Pt<sub>5</sub>Rh<sub>7</sub> (No. 12) by r²SCAN => shear modulus G 125 GPa, Young's modulus E 327 GPa, Poisson coefficient 0.30, mass per unit volume 16.3 g/cm³, bulk modulus under hydrostatic loading 279 GPa, A^U 0.21
ordered Hf<sub>3</sub>In<sub>0.25</sub>Al<sub>0.75</sub> (No. 123) by r²SCAN => ρλ figure of merit along the worst transport axis 18.0 ×10⁻¹⁶ Ω m²
GaPdTa (No. 107) by r²SCAN => Ta 5d projected DOS at the Fermi level (states/eV per Ta atom) 0.52, Pd 4d projected DOS at the Fermi level (states/eV per Pd atom) 0.31, Ga 4s projected DOS at the Fermi level (states/eV per Ga atom) 0.036, Ga 4p projected DOS at the Fermi level (states/eV per Ga atom) 0.13
Al<sub>5</sub>Cu<sub>5</sub>Ca<sub>2</sub> (No. 47) by r²SCAN => incompressibility 92 GPa
Cu<sub>4</sub>Zr<sub>2</sub>ScSi<sub>4</sub> (No. 71) by r²SCAN => average net Bader charge per Sc atom 1.53 e, average net Bader charge per Zr atom 1.56 e, average net Bader charge per Cu atom -0.39 e, average net Bader charge per Si atom -0.78 e
Au<sub>4</sub>MnHf (No. 123) by r²SCAN => bare plasma frequency ω<sub>pl</sub> 4.45 eV, rms Fermi velocity ⟨v_F²⟩^(1/2) 6.25 ×10⁵ m/s, bulk resistivity × electron mean free path 16.5 ×10⁻¹⁶ Ω m², minimum plasma energy ħω_p 3.77 eV, maximum plasma frequency 4.76 eV, ρλ along the most favorable axis 14.6 ×10⁻¹⁶ Ω m²
TiLu<sub>2</sub>O<sub>5</sub> (No. 62) by r²SCAN => ΔE<sub>f</sub> -3.70 eV atom⁻¹
Zn<sub>8</sub>Au<sub>4</sub>Ag (No. 25) by r²SCAN => atomic volume 15.8 Å^3/atom
C<sub>9</sub>H<sub>13</sub>NO<sub>5</sub> (No. 2) by r²SCAN+rVV10 => average net Bader charge per C atom 0.59 e, average net Bader charge per H atom 0.07 e, average net Bader charge per O atom -1.09 e, average net Bader charge per N atom -0.78 e
Bi<sub>2</sub>PmK<sub>3</sub>Se<sub>6</sub> (No. 12) by r²SCAN+rVV10 shifted to the HSE06 gap (remark: 4f levels left out) => calculated absorption onset relative to the band gap 0.39 eV, photon energy at which the direct absorption coefficient reaches 10 μm⁻¹ 3.04 eV, linear absorption coefficient (direct transitions, 589 nm) 0.00 per μm, photovoltaic efficiency limit of a 0.5 μm film from direct optical transitions 4.7 %
Ac4Rh3 (C2/m) by r²SCAN => n(Ac 6d) per atom summed over filled states 2.0, normalized first moment of the occupied Ac 6d projected density of states about E<sub>F</sub> -2.17 eV, n(Ac 5f) per atom summed over filled states 0.3, normalized first moment of the occupied Ac 5f projected density of states about E<sub>F</sub> -2.17 eV, n(Rh 4d) per atom summed over filled states 8.3, normalized first moment of the occupied Rh 4d projected density of states about E<sub>F</sub> -2.45 eV
InGeF<sub>5</sub> (No. 71) by r²SCAN => minimum indium–fluorine bond distance d<sub>min</sub> 2.05 angstrom, minimum germanium–fluorine bond distance d<sub>min</sub> 2.07 angstrom